Calculated properties

Formula	Space group	Case	Method	Remark	Result
LiNbO3-type zinc metatitanate	#161	-0.8% [1-100] uniaxial strain	r2SCAN meta-GGA	without LO-TO splitting	top optical phonon 786 cm⁻¹
Zr2Cd3	P4/nmm	on the lattice of Zr2Au3	MACE-MPA-0 (machine-learned potential)	-	lowest optical phonon at the zone centre (negative if imaginary) 26.99 cm⁻¹